Simulation summary

a-In-Zn-O (cation ratio In:Zn = 1:2), Zn atom (with a share of the trapped electrons; neighbours O at 1.96, 1.99 and 2.08 Å; nearest metal Zn at 2.44 Å; 1.65 Å from the defect) at an O vacancy (charge 0; the missing O was bonded to 3 Zn; nearest metals Zn at 1.5 Å, Zn at 1.7 Å, Zn at 1.7 Å, Zn at 2.9 Å and Zn at 3.2 Å) by DFT (r2SCAN) (remark: such values missed their lab check; a learned potential made the glass) -> ⁶⁷Zn quadrupole coupling C_Q (eQV_zz/h) 16.5 MHz, electric-field-gradient (EFG) asymmetry η 0.82
a-Ga-Zn-O (cation ratio Ga:Zn = 1:5), Zn atom (bonded to 4 O; 2.86 Å from the defect) at interstitial H (charge -1; as H on metal; nearest metals Zn at 1.7 Å, Zn at 2.0 Å, Zn at 2.4 Å, Zn at 2.5 Å and Zn at 2.9 Å) by HSE06 on r2SCAN geometries (remark: such values missed their lab check; a learned potential made the glass; usually not the lowest form at this charge) -> ⁶⁷Zn quadrupole coupling C_Q (eQV_zz/h) -24.9 MHz